Calculated properties

| Crystal | Space group | System | Functional | Remark | Result |
|---|---|---|---|---|---|
| KCrSeTe | R3m, rhombohedral | neutral missing Se atom (v_Se), calculated in a cell of 28 atoms | HSE06 | - | calculated gap between filled and empty levels 0.000 eV; net spin moment of the cell 23 μB; largest spin moment on one atom 3.643 μB |
| Te | P3121 | In substituting for Te, 1 in 27 | r²SCAN | - | calculated gap between filled and empty levels 0.000 eV |
| TiI₂O₇ | Cmc2₁, orthorhombic | neutral native I interstitial (Iᵢ), calculated in a cell of 40 atoms | HSE06 | doubtful: the cell's symmetry or starting geometry may have kept it from a lower structure | calculated gap between filled and empty levels 0.000 eV |
| stannite Cu₂ZnGeSe₄ | - | Al replacing Ge (Al_Ge), site fraction 1/4 | HSE06 | - | calculated gap between filled and empty levels 0.000 eV |
| SbBrCl₃ | P1, triclinic | neutral missing Br atom (v_Br) (site 1 of 2), calculated in a cell of 30 atoms | RS-DDH | - | calculated gap between filled and empty levels 1.986 eV; net spin moment of the cell 1 μB; largest spin moment on one atom 0.199 μB |
| Ag₂ZnI₄ | Pmn2₁, orthorhombic | Ga replacing Zn (Ga_Zn), site fraction 1/4 | PBEsol | - | calculated gap between filled and empty levels 0.087 eV |
| Sn₄Ge₄SeTe₇ | P1, triclinic | neutral Se-on-Ge antisite (Se_Ge) (site 1 of 4), calculated in a cell of 32 atoms | WC | - | calculated gap between filled and empty levels 0.000 eV |
| ScBiS₃ | P2₁/m, monoclinic | Sb replacing S (Sb_S) (next to 3 Bi), site fraction 1/24 | AM05 | - | calculated gap between filled and empty levels 0.355 eV |
| In₃PAs₂ | P2₁, monoclinic | Sn replacing In (Sn_In) (site 2 of 3), site fraction 1/12 | PBEsol+D3 | - | calculated gap between filled and empty levels 0.000 eV |
| In₃AlNP₃ | R3m, rhombohedral | neutral missing P atom (v_P) (site 2 of 6), calculated in a cell of 48 atoms | HSE06 | - | calculated gap between filled and empty levels 0.000 eV |
| melilite-type Sr₂MnGe₂OS₆ | - | Sb replacing Ge (Sb_Ge), site fraction 1/8 | GW (G0W0 from r2SCAN) | not the ground state | calculated gap between filled and empty levels 1.645 eV |
| In₂GaAlAs₄ | P3m1, trigonal | Cd replacing In (Cd_In) (site 1 of 2), site fraction 1/8 | BEEF-vdW | - | calculated gap between filled and empty levels 0.000 eV |
| GdNiSb | F-43m | - | HLE16 | - | calculated gap between filled and empty levels 0.000 eV |
| rocksaline MgMoN₂ | - | Sc replacing Mg (Sc_Mg), site fraction 1/8 | HSE06 | - | calculated gap between filled and empty levels 0.000 eV |
| Ga₅AlPSb₅ | P1, triclinic | - | r²SCAN | - | calculated gap between filled and empty levels 0.021 eV |
| ZrSe₃ | P2₁/m, monoclinic | - | GFN1-xTB (tight binding) | - | calculated gap between filled and empty levels 0.127 eV |